DFT results

fcc Al(100) on an orthorhombic SiSe2(010) substrate; r2SCAN+rVV10 with HSE06 band edges (remark: this method failed a lab check: a barrier's change between two metals on one substrate); electron barrier: 0.60 eV; hole barrier: 2.06 eV
CrNi gate electrode on a-HfSiO4; DFT (r2SCAN) (remark: a learned potential made the glass); work function of the parted electrode: 4.319 eV; unrelaxed work of separation: 1.288 J/m²
a-Y0.7Ga0.3O0.91N0.39/4H-SiC interface; dielectric-dependent PBE0 (remark: a learned potential made the glass); calculated insulator gap: 3.938 eV
Mg2Tl2Se5 (2L); r2SCAN+rVV10; normal stiffness: 40.3 GPa/nm; shear stiffness: 8.8 GPa/nm; gap between the layers' outermost nuclei: 3.009 Å
TiZr gate electrode on a-HfO2; DFT (r2SCAN) (remark: a learned potential made the glass); work function of the parted electrode: 3.509 eV; unrelaxed work of separation: 3.929 J/m²
substitutional Te on the Si site at the Ti5Si3(0001)/Si(111) interface, at a coverage of 0.65 × 10¹⁴ atoms cm⁻²; DFT (r2SCAN) (remark: another sort of site lies lower; an idealized interface; this method failed its lab check); shift of the electron barrier (doped less clean): -0.08 eV
interface of MgS0.8125Te0.1875 with MgSe, strained to InP (001); HSE06 + spin-orbit coupling; electron barrier from the first layer into the second: -0.157 eV; hole barrier from the first layer into the second: 0.405 eV; calculated first layer's gap: 3.276 eV; calculated second layer's gap: 3.524 eV
F-43m GaAs(100) on I-42m Cu2ZnGeSe4(001); r2SCAN+rVV10; work of separation: 1.33 J/m²; shortest distance across: 2.32 Å; interface dipole: 0.44 eV
fcc Al(111)/orthorhombic Ag2SeO4(001); r2SCAN+rVV10; shortest distance across: 1.76 Å; interface dipole: -1.70 eV
Fm-3m TaN(100) on P-6m2 NbN(10-10); r2SCAN+rVV10; work of separation: 2.59 J/m²; shortest distance across: 1.91 Å; contact potential: -2.53 eV
MAX-phase Ti2AlN(0001)/chalcopyrite MgGeP2(100); r2SCAN+rVV10; shortest distance across: 2.34 Å; interface dipole: -0.49 eV
tetragonal CuInSe2(101)/tetragonal AgGaSe2(101); r2SCAN+rVV10; work of separation: 1.07 J/m²; shortest distance across: 2.42 Å; interface dipole: -0.07 eV
cubic HfW2(111)/rhombohedral CrBr3(0001); r2SCAN+rVV10 (remark: this method failed a lab check: work of separation); work of separation: 1.66 J/m²
interface of KNbO3 with K0.5Na0.5TaO3, strained to BaHf0.25Ti0.75O3 (001); a dielectric-dependent hybrid + spin-orbit coupling (remark: this method failed a lab check: barrier for electrons); electron barrier from the first layer into the second: 0.752 eV
a-La0.6Al0.4O1.5/GaN interface; r2SCAN with hybrid band edges (remark: a learned potential made the glass); hole barrier: 1.02 eV
Cmcm La3TaO7(001) on F-43m AlSb(110); r2SCAN+rVV10 with HSE06 band edges; valence offset (film less substrate): -3.59 eV; conduction offset (film less substrate): -0.22 eV
Ni(111)/C(110) (diamond structure); r2SCAN+rVV10; spacing: 1.78 Å
rhombohedral RbHoS2(0001)/α-Li3N(10-10); r2SCAN+rVV10; work of separation: 0.21 J/m²; shortest distance across: 2.87 Å; interface dipole: -1.16 eV
a-La0.9Ti0.1O1.55/GaP interface; DFT (r2SCAN) (remark: a learned potential made the glass; this method failed its lab check); insulator density: 6.003 g/cm³; insulator's optical permittivity: 4.311
β-TeO3(10-11)/hexagonal AlN(10-10); r2SCAN+rVV10; work of separation: 3.05 J/m²; shortest distance across: 1.53 Å; interface dipole: 2.35 eV
monoclinic CaTiSiO5(100)/orthorhombic K2PtS2(001) heterojunction; r2SCAN+rVV10 with HSE06 band edges; valence offset (film less substrate): -3.62 eV; conduction offset (film less substrate): -1.28 eV
NbTa gate electrode on a-HfO2; DFT (r2SCAN) (remark: a learned potential made the glass); work function of the parted electrode: 3.773 eV; unrelaxed work of separation: 3.357 J/m²
MoTl gate electrode on a-Al2O3; DFT (r2SCAN) (remark: a learned potential made the glass; this method failed a lab check: effective work function on HfO₂); effective work function: 3.963 eV
Cmc21 ZrGeTe4(010) on R-3m RbSmO2(10-14); r2SCAN+rVV10; work of separation: 0.29 J/m²; shortest distance across: 2.76 Å; interface dipole: 1.17 eV